Calculated properties

an N vacancy near the interface of SiO2 on Si3N4 (model 2) (depth in a-Si3N4 = 0.0 Å, relative to interface 1) was studied in DFT-HSE06 (remark: one site in one model; its rebonding leaves an atom further out short of a bond; this method missed its lab check), where its (+1/0) charge transition level above the VBM of amorphous Si3N4 equals 1.49 eV.